First-principles data

Crystal; Space group; Theory; Result
Zn₂Ni₄Ti₅Hf; I4/mmm, #139; r2SCAN meta-GGA; "crystal density 7.529 g/cm³; average nearest-neighbor distance ⟨dNN⟩ 2.582 Å; a 4.289 Å; cell length c 18.78 Å; mean bond length at the Ti site for 14-fold coordination 2.823 Å; mean bond length at the Hf site for 14-fold coordination 2.884 Å"
Ti₂Zr₂SiGe₃Te₄; Fmm2, #42; DFT (PBEsol); "crystal density 7.214 g/cm³; average nearest-neighbor distance ⟨dNN⟩ 2.759 Å; a 7.478 Å; unit-cell edge length b 7.481 Å; cell length c 17.03 Å; mean bond length at the Ge site for 8-fold coordination 2.715 Å"
TaCs₃S₂Se₂; Fmm2, #42; r2SCAN meta-GGA; "crystal density 4.206 g/cm³; average nearest-neighbor distance ⟨dNN⟩ 2.765 Å; a 10.72 Å; unit-cell edge length b 13.36 Å; cell length c 8.840 Å; mean bond length at the Cs site for 6-fold coordination 3.653 Å"
CdZn₅Hg₄S₆Te₄; Cm, #8; r2SCAN meta-GGA; "crystal density 6.177 g/cm³; average nearest-neighbor distance ⟨dNN⟩ 2.480 Å; a 34.66 Å; unit-cell edge length b 4.175 Å; cell length c 7.241 Å; angle between the a and c axes of the conventional cell 93.94 °"
TiHf₃Mg₂O₁₀; Cm, #8; r2SCAN meta-GGA; "crystal density 6.488 g/cm³; average nearest-neighbor distance ⟨dNN⟩ 1.973 Å; a 10.13 Å; unit-cell edge length b 3.903 Å; cell length c 10.26 Å; angle between the a and c axes of the conventional cell 90.92 °"
AgCuNi₂Ti₈; I4/mmm, #139; r2SCAN meta-GGA; "crystal density 6.064 g/cm³; average nearest-neighbor distance ⟨dNN⟩ 2.696 Å; a 4.193 Å; cell length c 20.92 Å; mean bond length at the Cu site for 12-fold coordination 2.853 Å; mean bond length at the Ag site for 12-fold coordination 2.853 Å"
CaSrBa₂Te₄; P2/m, #10; r2SCAN meta-GGA; "crystal density 4.801 g/cm³; average nearest-neighbor distance ⟨dNN⟩ 3.349 Å; mean bond length at the Sr site for 6-fold coordination 3.349 Å; mean bond length at the Ca site for 6-fold coordination 3.293 Å"
InGa2S2Se; Cm; r2SCAN+D3(BJ); "crystal density 4.449 g/cm³; average nearest-neighbor distance ⟨dNN⟩ 2.400 Å; a 17.01 Å; unit-cell edge length b 3.709 Å; cell length c 9.707 Å; angle between the a and c axes of the conventional cell 104.4 °"
W₂VHfO₁₀; Cm, #8; r2SCAN meta-GGA; "crystal density 6.736 g/cm³; average nearest-neighbor distance ⟨dNN⟩ 1.857 Å; a 7.700 Å; unit-cell edge length b 7.578 Å; cell length c 6.619 Å; angle between the a and c axes of the conventional cell 104.8 °"
ZnCdSn2S2Cl4; C2/m; r2SCAN+rVV10; "crystal density 4.394 g/cm³; average nearest-neighbor distance ⟨dNN⟩ 2.554 Å; a 12.86 Å; unit-cell edge length b 3.932 Å; cell length c 9.293 Å; angle between the a and c axes of the conventional cell 92.15 °"
Co₈Mn₄V₃Ta; Pm3̄m, #221; r2SCAN meta-GGA; "crystal density 8.717 g/cm³; average nearest-neighbor distance ⟨dNN⟩ 2.491 Å; a 5.801 Å; mean bond length at the Ta site for 8-fold coordination 2.555 Å; mean bond length at the V site for 8-fold coordination 2.498 Å"
Al₄NiPt₂Cu; Pmmm, #47; r2SCAN meta-GGA; "crystal density 9.633 g/cm³; average nearest-neighbor distance ⟨dNN⟩ 2.557 Å; a 3.000 Å; unit-cell edge length b 5.924 Å; cell length c 6.016 Å; mean bond length at the Pt site for 8-fold coordination 2.638 Å"
BiInRb₂BrCl₅; P1, #1; HSE06 hybrid DFT; "crystal density 3.366 g/cm³; average nearest-neighbor distance ⟨dNN⟩ 2.888 Å; a 8.087 Å; unit-cell edge length b 7.879 Å; cell length c 8.134 Å; average nearest-neighbor distance for chlorine atoms 2.718 Å"
MoGaO4; I41/a; r2SCAN meta-GGA; "crystal density 6.540 g/cm³; average nearest-neighbor distance ⟨dNN⟩ 1.896 Å; a 4.858 Å; cell length c 9.883 Å; mean bond length at the Ga site for 8-fold coordination 2.240 Å"
Pd₂RbCs₃H₈; P4̄, #81; r2SCAN meta-GGA; "crystal density 3.535 g/cm³; average nearest-neighbor distance ⟨dNN⟩ 2.060 Å; a 6.127 Å; cell length c 8.824 Å; mean bond length at the Cs site for 8-fold coordination 3.148 Å; mean bond length at the Rb site for 8-fold coordination 3.056 Å"
Sc₄La₄Ge₄CN; Cmmm, #65; r2SCAN meta-GGA; "crystal density 5.511 g/cm³; average nearest-neighbor distance ⟨dNN⟩ 2.561 Å; a 6.294 Å; unit-cell edge length b 16.00 Å; cell length c 6.294 Å; mean bond length at the N site for 4-fold coordination 2.212 Å"
PdCaGe₂; Cmcm, #63; r2SCAN meta-GGA; "crystal density 6.327 g/cm³; average nearest-neighbor distance ⟨dNN⟩ 2.699 Å; a 4.370 Å; unit-cell edge length b 10.59 Å; cell length c 6.619 Å; mean bond length at the Ge site for 12-fold coordination 3.033 Å"
Zn₂HgCdTeSe₃; Pm, #6; DFT (PBEsol); "crystal density 6.269 g/cm³; average nearest-neighbor distance ⟨dNN⟩ 2.542 Å; a 7.009 Å; unit-cell edge length b 4.199 Å; cell length c 7.273 Å; angle between the a and c axes of the conventional cell 90.01 °"
Ga₃AlIn₆P₄As₆; Pm, #6; HSE06 hybrid DFT; "crystal density 4.959 g/cm³; average nearest-neighbor distance ⟨dNN⟩ 2.500 Å; a 7.159 Å; unit-cell edge length b 4.134 Å; cell length c 17.12 Å; angle between the a and c axes of the conventional cell 98.01 °"
CaAu2SiGe; Fmm2; DFT (PBEsol); "crystal density 9.147 g/cm³; average nearest-neighbor distance ⟨dNN⟩ 2.611 Å; mean bond length at the Ge site for 5-fold coordination 2.580 Å; mean bond length at the Si site for 5-fold coordination 2.487 Å"
Fe₂CdCaGe₄O₁₂; C2, #5; r2SCAN meta-GGA; "crystal density 5.128 g/cm³; average nearest-neighbor distance ⟨dNN⟩ 1.838 Å; a 10.14 Å; unit-cell edge length b 9.092 Å; cell length c 5.381 Å; angle between the a and c axes of the conventional cell 102.8 °"
In₄AsP₃S₈Se₈; C2, #5; r2SCAN meta-GGA; "crystal density 3.848 g/cm³; average nearest-neighbor distance ⟨dNN⟩ 2.205 Å; a 18.42 Å; unit-cell edge length b 9.352 Å; cell length c 8.400 Å; angle between the a and c axes of the conventional cell 115.3 °"
In₃Al₂AgSe₈; P4̄, #81; r2SCAN meta-GGA; "crystal density 4.945 g/cm³; average nearest-neighbor distance ⟨dNN⟩ 2.457 Å; a 5.668 Å; cell length c 11.89 Å; mean bond length at the In site for 4-fold coordination 2.619 Å; mean bond length at the Al site for 4-fold coordination 2.409 Å"
Ni₂CoIr₁₂; I4/m, #87; r2SCAN meta-GGA; "crystal density 20.09 g/cm³; average nearest-neighbor distance ⟨dNN⟩ 2.664 Å; a 6.001 Å; cell length c 11.40 Å; mean bond length at the Ni site for 12-fold coordination 2.681 Å; mean bond length at the Co site for 12-fold coordination 2.678 Å"